{"formula": "a free-standing (100) film of 5 cation layers cut from non-polar orthorhombic (Pbcn) Hf0.5Zr0.5O2", "case": "indexed on a 4.9 × 5.7 × 5.2 Å cell, Hf and Zr in alternate planes, bare", "xc": "r²SCAN+rVV10", "remark": "the same calculation in HSE06 missed its lab check; the k-mesh can miss a band edge", "mean bulk-based ionization potential (IP) of the top and bottom surfaces [eV]": 7.94}
{"formula": "slab model of the antipolar orthorhombic Pbca HfO2 (100) surface (free-standing, 8 cation layers)", "case": "indices based on a 10.0 × 5.2 × 5.0 Å unit cell, bare surfaces", "xc": "one-shot HSE06 on r²SCAN+rVV10 orbitals and geometries", "remark": "not checked against measurements; the k-mesh can miss a band edge", "ionization energy averaged over both surfaces [eV]": 8.19, "E_vac − E_CBM averaged over both faces [eV]": 2.70, "theoretical E_gap (counting any surface states) [eV]": 5.49}
{"formula": "a free-standing (001) film of 2 cation layers cut from polar orthorhombic (Pca21) ZrO2", "case": "polar axis c, with 2 H2O taken up on each face and 1 × (H⁺ taken off on the positive face and H⁺ added on the negative face) per 27 Å² cell", "xc": "HSE06 on r²SCAN+rVV10 geometries", "remark": "this method missed its lab check; sensitive to the arrangement of H; the k-mesh can miss a band edge", "bulk-based ionization potential (IP) of the positive polar face [eV]": 6.98, "bulk-based ionization potential (IP) of the negative polar face [eV]": 6.59}